Simulation summary

rev-vdW-DF2 run on atomic I adsorbate on Si-terminated tetragonal WSi2(112) with a preadsorbed CH3 density of 4.8 per nm², A = 1.24 nm² (remark: this method missed its lab check on clean surfaces; the surface itself rearranges) finished: energy of adsorption (negative = exothermic) = -1.73 eV, ΔE_ads relative to the clean surface (positive = weaker adsorption) = 1.02 eV
r2SCAN+rVV10 run on OH adsorbate on α-quartz SiO2(0001) with 9.7 F atoms nm⁻², non-dissociative adsorption, θ = 0.70 nm⁻² (remark: not checked against measurements) finished: adsorption energy, defined as E(adsorbate/surface) − E(surface) − E(free adsorbate) = -0.29 eV
ωB97M-V//r2SCAN+rVV10 run on N2H4 adsorbed on the clean m-HfO2(001) surface, non-dissociative adsorption, θ = 0.95 nm⁻² (remark: the surface is metastable, as it has a lower form) finished: adsorption energy, defined as E(adsorbate/surface) − E(surface) − E(free adsorbate) = -2.11 eV
rev-vdW-DF2//r2SCAN+rVV10 run on pyridine adsorbed on fluorinated rutile GeO2(110), with 5.6 terminal F and 5.6 bridging F per nm², non-dissociative adsorption, θ = 0.93 nm⁻² (remark: not checked against measurements; the gap nearly closes, so it's sensitive to the cell and method; depends on the slab's thickness) finished: adsorption energy, defined as E(adsorbate/surface) − E(surface) − E(free adsorbate) = -0.56 eV